Calculated properties

compound	method	ΔE vs. initial structure [eV]
Si: silicon with 1 As added and 3 Si removed, in charge state −2, structure a11959	PBEsol	-0.80